Formula; Space group; Case; Functional; Remark; Result; experiment
AgHg2GaSe3S; Cm; -; PBE0-1/3; doubtful: it includes the strain energy of another functional's geometry; alloy formation enthalpy from the I-42m parent compounds AgHg2GaSe4 and AgHg2GaS4 3.083 meV atom⁻¹; -
Fe5Al2Si; Fmmm; neutral Si_Al defect, 32-atom supercell; DFT-PBEsol; -; "spin polarisation in the vicinity of the Fermi level 2.05 %; total magnetization of the cell 0.331 Bohr magnetons; max. atomic spin moment ms 2.216 Bohr magnetons"; -
scheelite-type YVO4; -; Sb_V defect, on 1 of 4 sublattice sites; DFT-HSE06; -; "calculated largest energy gap near the Fermi level 4.466 eV; calculated E_LUMO − E_HOMO 4.466 eV"; undoped YVO4 (I41/amd): optical gap = 4.0 eV (approximate absorption edge)
CaLaCo4; F-43m; neutral Vac_Ca defect, 24-atom supercell; DFT-PBEsol; -; "average DOS within approximately ±0.4 eV of the Fermi level 1.395 states/eV per atom; spin polarisation in the vicinity of the Fermi level -58.66 %; total magnetization of the cell 15.5 Bohr magnetons; max. atomic spin moment ms 1.460 Bohr magnetons"; -
Pd3Ag5; Cmmm; Au_Ag defect (site 2 of 3), on 1 of 20 sublattice sites; DFT-HSE06; -; average DOS within approximately ±0.4 eV of the Fermi level 0.240 states/eV per atom; -
Mg2B; P-3m1; -; DFT-PBEsol; -; "average DOS within approximately ±0.4 eV of the Fermi level 0.297 states/eV per atom; isotropic shear modulus μ (Hill approximation) 42.99 GPa; Young's modulus (Voigt–Reuss–Hill average) 106.0 GPa; stiffness matrix element C11 182.3 GPa; stiffness matrix element C12 32.03 GPa; stiffness matrix element C13 22.55 GPa"; -
FeZnSnO4; Imma; Pb_Sn defect, on 1 of 4 sublattice sites; DFT-r2SCAN; -; "average DOS within approximately ±0.4 eV of the Fermi level 0.131 states/eV per atom; spin polarisation in the vicinity of the Fermi level -98.55 %; total magnetization of the cell 18 Bohr magnetons; max. atomic spin moment ms 3.791 Bohr magnetons"; -
ordered AlP0.8Sb0.2; Cm; neutral Vac_P defect (site 3 of 4), 50-atom supercell; DFT-PBEsol; doubtful: the moment doesn't fit the electron count, so bands are partly filled on this k-mesh; "total magnetization of the cell 0.750 Bohr magnetons; max. atomic spin moment ms 0.081 Bohr magnetons"; -
Mg2Ir2Al; Immm; -; DFT-r2SCAN; -; average DOS within approximately ±0.4 eV of the Fermi level 0.375 states/eV per atom; -
ThSi2-type YSi2; -; Pt_Si defect, on 1 of 20 sublattice sites; DFT-HSE06; -; substitution energy -3.66 eV; -
(1 0 0) YAuCuSi2 surface; I-4m2; slab thickness = 12.1 Å; DFT-r2SCAN; -; "mean distance to the closest neighbouring atom 2.516 Å; separation of the film's two opposite outermost atomic planes 10.59 Å; minimum nearest-neighbour distance 2.307 Å"; -
(0 0 1) Rh2Sn surface; Pnma; slab thickness = 4.0 Å; DFT-r2SCAN; -; "mean distance to the closest neighbouring atom 2.643 Å; separation of the film's two opposite outermost atomic planes 2.817 Å; minimum nearest-neighbour distance 2.578 Å"; -
(1 1 0) Ti3GaC surface; C2/m; slab thickness = 8.9 Å; DFT-r2SCAN; -; E_surf 2.53 J m-2; -
Rh2Cu5; P-1; neutral Vac_Cu defect (next to 9 Cu and 3 Rh), 28-atom supercell; DFT-r2SCAN; -; average DOS within approximately ±0.4 eV of the Fermi level 0.968 states/eV per atom; -
Sc6Si2C; Fm-3m; Hf_Sc defect, on 1 of 24 sublattice sites; PET-OMAD-S (machine-learned potential); -; substitution energy 0.30 eV; -
MgZn5S3Te3; P3m1; Se_S defect (next to 4 Zn), on 1 of 9 sublattice sites; PET-OMAD-S+D3(BJ) (machine-learned potential); -; substitution energy 0.31 eV; -